Computed values

Formula & Case & Method & Remark & E$_{form}$,min + E$_{mig}$ (long-range), charge +2 [eV] \\
\hline
an O vacancy in amorphous InGaZnO4 & 168-atom sample no. 5, Fermi level at the conduction band minimum, against ½O2 & DD-PBE0 & a learned potential made the glass; not checked against measurements; corrected for the glass's own relaxation & 4.39 \\